Calculated properties

Task: estimate the DFT (PBEsol) result for the Mn-Fe-Al compound MnFeAl (P4/nmm).
Answer: volume 11.4 Å³/atom

Task: estimate the EAM (force field) result for the Ti-Ta compound Ti3Ta (Imm2).
Answer: volume 17.8 Å³/atom

Task: estimate the PET-OMAD-S (machine-learned potential) result for LaCN2F (P21/m).
Answer: volume 13.7 Å³/atom

Q: What does r2SCAN meta-GGA give for Zr6N (zirconium nitride) (P-31m)?
A: The volume is 20.7 Å³/atom.

Task: estimate the SevenNet-l3i5 (machine-learned potential) result for Y3Se (yttrium selenide) (C2/m).
Answer: volume 28.7 Å³/atom

Q: What does MACE-MPA-0 (machine-learned potential) give for Ag2Au6Ga2Sb (Cm)?
A: The volume is 18.7 Å³/atom.

Task: estimate the rMS-RPBEl result for Hf6InGaN (hafnium indium gallium nitride) (F-43m).
Answer: volume 18.8 Å³/atom

Q: What does DFT (PBEsol) give for Zr4CuGa (P4/mcc)?
A: The volume is 19.0 Å³/atom.

Q: What does DFT (PBEsol) give for the Au-Ag compound Au2Ag (I4/mmm)?
A: The volume is 16.8 Å³/atom.

Task: estimate the SevenNet-0 (machine-learned potential) result for WPt2Ni2 (C2/m) (remark: doubtful: it relaxed to a cell whose proportions differ from the given one's by over 8%).
Answer: volume 13.6 Å³/atom

Task: estimate the BEEF-vdW result for HoPdBi (F-43m).
Answer: volume 26.9 Å³/atom

Q: What does GAM give for Ti2PtGe2 (titanium platinum germanide) (P4/mbm)?
A: The volume is 15.6 Å³/atom.

Task: estimate the r2SCAN meta-GGA result for ordered Sr0.5Ca2.5IrO6 (P1).
Answer: volume 14.3 Å³/atom

Task: estimate the HSE06 hybrid DFT result for ZnGeSbP (I2_12_12_1).
Answer: volume 24.1 Å³/atom

Q: What does DFT (PBEsol) give for the Ta-W-Co compound Ta3WCo6 (P1)?
A: The volume is 12.8 Å³/atom.

Q: What does MACE-MPA-0 (machine-learned potential) give for SrPt2Ge (strontium platinum germanide) (P6_3/mmc)?
A: The volume is 22.2 Å³/atom.

Q: What does r2SCAN meta-GGA give for the Ca-Pt-Ga compound CaPt3Ga2 (P6/mmm)?
A: The volume is 17.8 Å³/atom.

Q: What does rVV10 give for YSiTe3 (P-31m)?
A: The volume is 33.6 Å³/atom.

Task: estimate the PET-OMAD-S (machine-learned potential) result for ordered Ta0.625Nb0.375 (P4/mmm).
Answer: volume 17.6 Å³/atom

Q: What does r2SCAN meta-GGA give for KInP (P-1)?
A: The volume is 29.2 Å³/atom.

Task: estimate the DFT-LDA result for ordered Si0.5Ge0.25Sn0.25 (Fmm2).
Answer: volume 24.4 Å³/atom

Q: What does DFT (PBEsol) give for In2SnSiO6 (P31m)?
A: The volume is 15.4 Å³/atom.

Task: estimate the DFT (PBEsol) result for the Ta-Co compound TaCo8 (I4/mmm).
Answer: volume 11.0 Å³/atom

Task: estimate the r2SCAN meta-GGA result for the Sr-Au-Sn compound Sr3Au2Sn2 (C2/m).
Answer: volume 30.9 Å³/atom

Q: What does DFT (PBEsol) give for Hf3TiO8 (Immm)?
A: The volume is 11.8 Å³/atom.

Q: What does r2SCAN meta-GGA give for the Nb-In compound Nb2In5 (P4/mbm)?
A: The volume is 21.6 Å³/atom.

Q: What does r2SCAN meta-GGA give for La2TaN3O (Immm)?
A: The volume is 14.9 Å³/atom.

Task: estimate the DFT (PBEsol) result for ordered Cd0.125Hg0.375Mg0.5S0.25Se0.75 (Cm).
Answer: volume 26.6 Å³/atom

Task: estimate the DFT (PBEsol) result for Pb6S2TeSe3 (Cm).
Answer: volume 28.2 Å³/atom

Q: What does DFT (PBEsol) give for RaAs2O6 (P-31m)?
A: The volume is 14.0 Å³/atom.

Task: estimate the DFT (PBEsol) result for CaPbSn2Te2S2 (Imma).
Answer: volume 28.5 Å³/atom

Q: What does MACE-MPA-0 (machine-learned potential) give for Zr3GeSi (Cmmm)?
A: The volume is 19.0 Å³/atom.